At the PBEsol on HSE06 geometries level, Ga substituting for Si adjacent to H in an interstitial position in α-quartz silicon dioxide (P3$_2$21, #154) (charge +1, spin 1/2, about C1 symmetry, nucleus: O with 2 Si at 1.59 to 1.64 Å, 2.53 Å from the atom with the most spin) (remark: HSE06, which gave the structure, may spread the hole too far) shows an isotropic ¹⁷O hyperfine coupling a of -6.53 MHz, an axial ¹⁷O hyperfine coupling b (A∥ = a + 2b) of -15.5 MHz, a quadrupole coupling eQVzz/h of ¹⁷O of -4.25 MHz and a net spin on the atom (in its Voronoi cell) of 0.094 electrons. According to r2SCAN on HSE06 geometries, Fe in an interstitial position in m-hafnia (charge -1, spin 1/2, about C1 symmetry, nucleus: O with 3 Hf at 2.05 to 2.15 Å, 2.77 Å from the atom with the most spin) (remark: in a test radical the isotropic part was over 25% off the all-electron value) has an isotropic ¹⁷O hyperfine coupling a of -18.7 MHz and an axial ¹⁷O hyperfine coupling b (A∥ = a + 2b) of -3.80 MHz.